Cs4Cu3Ag (space group Pmm2), +1% biaxial strain in the (001) plane by DFT (r2SCAN) → strain energy 0.508 meV/atom, average in-plane normal stress (+ tensile, − compressive) 0.199 GPa
AlNi₂Mo (space group P4/mmm), +3% shear, axes [110] and [001] by PET-OMat-S (machine-learned potential) → strain energy 5.050 meV/atom, σ_shear 4.282 GPa
SnPbTe₂ (space group R3m), uniaxially strained by -2.4% along [11̄00] by DFT-PBEsol → strain energy 2.070 meV/atom, longitudinal stress in uniaxial tension (+) or compression (−) -0.822 GPa
dolomite-type MgSrC₂O₆, +2% biaxial strain parallel to (0001) by r²SCAN+D3(BJ) → strain energy 5.534 meV/atom, average in-plane normal stress (+ tensile, − compressive) 3.879 GPa
t-hafnium oxide, +2.4% biaxial strain in (100), no Poisson relaxation by revTPSS → strain energy 14.88 meV/atom, average in-plane normal stress (+ tensile, − compressive) 8.824 GPa
Mg5S4Te (space group I-4m2), +2% biaxial strain in the (001) plane by r²SCAN+D3(BJ)-ATM → strain energy 2.490 meV/atom, average in-plane normal stress (+ tensile, − compressive) 0.793 GPa
M'-lutetium tantalate (space group P2/c), -2.4% biaxial strain parallel to (100) by DFT (r2SCAN) → strain energy 12.40 meV/atom, average in-plane normal stress (+ tensile, − compressive) -7.328 GPa
MgSrS₂O₈ (space group R3̄), -1.5% biaxial strain parallel to (0001) by DFT (r2SCAN) → strain energy 2.352 meV/atom, average in-plane normal stress (+ tensile, − compressive) -2.180 GPa
zinc-blende InSb (space group F-43m), +2.4% uniaxial strain along [001] by DFT (r2SCAN) → strain energy 2.461 meV/atom, longitudinal stress in uniaxial tension (+) or compression (−) 0.982 GPa
RhIrBaO₆ (space group P312), uniaxially strained by -0.5% along [0001] by HISS+SOC → strain energy 0.110 meV/atom, longitudinal stress in uniaxial tension (+) or compression (−) -0.469 GPa
Ca2AuBi (space group Fm-3m), -0.75% biaxial strain in the (001) plane by SOGGA → strain energy 1.046 meV/atom, average in-plane normal stress (+ tensile, − compressive) -0.804 GPa
MgZn4SeTe4 (space group Imm2), +2.4% uniaxial strain along [001] by DFT (LDA) → strain energy 2.065 meV/atom, longitudinal stress in uniaxial tension (+) or compression (−) 1.052 GPa
ordered Ba₀.₅Sr₀.₅Ag₂GeSi (space group Amm2), +4.5% biaxial strain parallel to (001) by DFT-PBEsol (remark: doubtful) → strain energy 26.42 meV/atom
GaAl₂Zr₆C₃ (space group C2/m), -3% biaxial strain parallel to (001) by PET-OMAD-S (machine-learned potential) → strain energy 25.62 meV/atom, average in-plane normal stress (+ tensile, − compressive) -8.487 GPa
ordered Sr₂Si₀.₅Ge₀.₅O₄ (space group F222), +2.25% shear, axes [100] and [001] by PET-OMat-S (machine-learned potential) → strain energy 0.788 meV/atom, σ_shear 0.711 GPa
strontium stannate (space group Imma), +4.5% shear, axes [001] and [100] by DFT-PBEsol → strain energy 4.495 meV/atom, σ_shear 2.497 GPa